DFT results

1. BiRuO4 (bismuth ruthenium oxide) (space group Pc), temp. 300 K: r²SCAN lattice contribution to the thermal conductivity parallel to a 1.6 W/(m·K), b-axis lattice thermal conductivity 2.1 W/(m·K), κL along c 3.4 W/(m·K)
2. Hf3Ge2 (hafnium germanide) (space group P4/mbm), temp. 600 K: r²SCAN (remark: metallic, and in good metals electrons carry most of the heat; by r2SCAN, their part is 16 W/(m K) at 300 K; the lattice part leaves out scattering by electrons, so may be too high) lattice contribution to the thermal conductivity parallel to a 5.6 W/(m·K), b-axis lattice thermal conductivity 5.6 W/(m·K), κL along c 6.1 W/(m·K)
3. vanadium(III) oxybromide (VOBr) (space group Pmmn), temp. 300 K: r2SCAN+U+rVV10 κL 10 W/(m·K), isotopically pure lattice thermal conductivity 11 W/(m·K), κph with boundary scattering for 100 nm grains 7.0 W/(m·K), lattice component of thermal diffusivity 5.4 mm²/s, heat capacity at constant volume (Cv) 1.93 MJ/(m³ K), heat-capacity-weighted anharmonic linewidth-to-frequency ratio in percent 1.5
4. Ca4NF5 (space group Immm), at 600 K: r²SCAN lattice contribution to the thermal conductivity parallel to a 3.5 W/(m·K), b-axis lattice thermal conductivity 2.0 W/(m·K), κL along c 1.8 W/(m·K)
5. FeGeMoO6 (space group P4_2nm), temp. 600 K: r2SCAN+U lattice contribution to the thermal conductivity parallel to a 6.8 W/(m·K), b-axis lattice thermal conductivity 6.8 W/(m·K), κL along c 6.9 W/(m·K)
6. RbZn4P3 (rubidium zinc phosphide) (space group P4/mmm), temp. 300 K: r²SCAN lattice contribution to the thermal conductivity parallel to a 2.6 W/(m·K), b-axis lattice thermal conductivity 2.6 W/(m·K), κL along c 0.92 W/(m·K)
7. RbKTl2O2 (space group Cm), at 300 K: r²SCAN κL 1.6 W/(m·K), isotopically pure lattice thermal conductivity 1.6 W/(m·K), κph with boundary scattering for 100 nm grains 1.3 W/(m·K), lattice component of thermal diffusivity 1.0 mm²/s, heat capacity at constant volume (Cv) 1.58 MJ/(m³ K), heat-capacity-weighted anharmonic linewidth-to-frequency ratio in percent 5.7
8. CoTi2O2(PO4)2 (space group P21/c), at 600 K: r2SCAN+U κL 2.8 W/(m·K), isotopically pure lattice thermal conductivity 2.8 W/(m·K), κph with boundary scattering for 100 nm grains 2.5 W/(m·K), lattice component of thermal diffusivity 0.89 mm²/s, heat capacity at constant volume (Cv) 3.12 MJ/(m³ K), heat-capacity-weighted anharmonic linewidth-to-frequency ratio in percent 3.9
9. Ca2MgFe(CO3)4 (space group P-1), temp. 300 K: r2SCAN+U lattice contribution to the thermal conductivity parallel to a 4.4 W/(m·K), b-axis lattice thermal conductivity 3.8 W/(m·K), κL along c 3.8 W/(m·K)
10. CuAuS4 (space group P2/c), at 600 K: r²SCAN lattice contribution to the thermal conductivity parallel to a 3.6 W/(m·K), b-axis lattice thermal conductivity 2.0 W/(m·K), κL along c 3.8 W/(m·K)
11. ordered SrAgSb0.5P0.5 (space group P-6m2), temp. 300 K: r2SCAN+rVV10 lattice contribution to the thermal conductivity parallel to a 1.8 W/(m·K), b-axis lattice thermal conductivity 1.8 W/(m·K), κL along c 1.2 W/(m·K)
12. MgFeP2O7 (space group P-1), temp. 300 K: r2SCAN+U κL 5.2 W/(m·K), isotopically pure lattice thermal conductivity 5.2 W/(m·K), κph with boundary scattering for 100 nm grains 3.7 W/(m·K), lattice component of thermal diffusivity 2.2 mm²/s, heat capacity at constant volume (Cv) 2.33 MJ/(m³ K), heat-capacity-weighted anharmonic linewidth-to-frequency ratio in percent 1.9
13. MgZn2WN4 (magnesium zinc tungsten nitride) (space group I-42m), temp. 600 K: r²SCAN κL 17 W/(m·K), isotopically pure lattice thermal conductivity 17 W/(m·K), κph with boundary scattering for 100 nm grains 8.5 W/(m·K), lattice component of thermal diffusivity 5.5 mm²/s, heat capacity at constant volume (Cv) 3.06 MJ/(m³ K), heat-capacity-weighted anharmonic linewidth-to-frequency ratio in percent 2.2
14. α-ferric oxide, temp. 300 K: r2SCAN+U κL 14 W/(m·K), isotopically pure lattice thermal conductivity 14 W/(m·K), κph with boundary scattering for 100 nm grains 8.4 W/(m·K), lattice component of thermal diffusivity 4.6 mm²/s, heat capacity at constant volume (Cv) 3.14 MJ/(m³ K), heat-capacity-weighted anharmonic linewidth-to-frequency ratio in percent 1.8 [experimental value: thermal conductivity 11.28 W/(m K) (hematite, 293 K)]
15. BaPtGeO6 (space group P312), temp. 300 K: r²SCAN lattice contribution to the thermal conductivity parallel to a 5.6 W/(m·K), b-axis lattice thermal conductivity 5.6 W/(m·K), κL along c 2.9 W/(m·K)
16. cubic yttrium oxyfluoride (space group F-43m), temp. 300 K: r²SCAN κL 14 W/(m·K), isotopically pure lattice thermal conductivity 14 W/(m·K), κph with boundary scattering for 100 nm grains 9.4 W/(m·K), lattice component of thermal diffusivity 5.2 mm²/s, heat capacity at constant volume (Cv) 2.63 MJ/(m³ K), heat-capacity-weighted anharmonic linewidth-to-frequency ratio in percent 2.4
17. Ca2Ag3RuO6 (calcium silver ruthenium oxide) (space group C2/m), temp. 300 K: r²SCAN lattice contribution to the thermal conductivity parallel to a 5.6 W/(m·K), b-axis lattice thermal conductivity 5.5 W/(m·K), κL along c 9.1 W/(m·K)
18. MnFeTi(PO4)3 (space group R3c), temp. 300 K: r2SCAN+U lattice contribution to the thermal conductivity parallel to a 2.8 W/(m·K), b-axis lattice thermal conductivity 2.8 W/(m·K), κL along c 2.5 W/(m·K)
19. lithium iron silicate (Li2FeSiO4) (space group P2_1/c), temp. 600 K: r2SCAN+U lattice contribution to the thermal conductivity parallel to a 4.8 W/(m·K), b-axis lattice thermal conductivity 3.7 W/(m·K), κL along c 3.6 W/(m·K)
20. lithium nitride hydride (Li4NH) (space group I4_1/a), temp. 300 K: r²SCAN lattice contribution to the thermal conductivity parallel to a 7.9 W/(m·K), b-axis lattice thermal conductivity 7.9 W/(m·K), κL along c 7.7 W/(m·K)
21. Sr2YCu2GaO7 (space group Ima2), temp. 600 K: r²SCAN κL 1.8 W/(m·K), isotopically pure lattice thermal conductivity 1.8 W/(m·K), κph with boundary scattering for 100 nm grains 1.7 W/(m·K), lattice component of thermal diffusivity 0.60 mm²/s, heat capacity at constant volume (Cv) 3.04 MJ/(m³ K), heat-capacity-weighted anharmonic linewidth-to-frequency ratio in percent 6.9
22. YbBi2O4Br (space group P4/mmm), temp. 300 K: r²SCAN κL 7.1 W/(m·K), isotopically pure lattice thermal conductivity 7.1 W/(m·K), κph with boundary scattering for 100 nm grains 5.0 W/(m·K), lattice component of thermal diffusivity 3.4 mm²/s, heat capacity at constant volume (Cv) 2.07 MJ/(m³ K), heat-capacity-weighted anharmonic linewidth-to-frequency ratio in percent 2.5
23. KZn4SbO7 (space group P6_3mc), temp. 300 K: r²SCAN κL 4.7 W/(m·K), isotopically pure lattice thermal conductivity 4.7 W/(m·K), κph with boundary scattering for 100 nm grains 3.4 W/(m·K), lattice component of thermal diffusivity 1.8 mm²/s, heat capacity at constant volume (Cv) 2.63 MJ/(m³ K), heat-capacity-weighted anharmonic linewidth-to-frequency ratio in percent 2.2
24. Ti2V4O9 (titanium vanadium oxide) (space group P-3c1), temp. 300 K: r2SCAN+U κL 15 W/(m·K), isotopically pure lattice thermal conductivity 15 W/(m·K), κph with boundary scattering for 100 nm grains 8.5 W/(m·K), lattice component of thermal diffusivity 5.0 mm²/s, heat capacity at constant volume (Cv) 3.02 MJ/(m³ K), heat-capacity-weighted anharmonic linewidth-to-frequency ratio in percent 1.0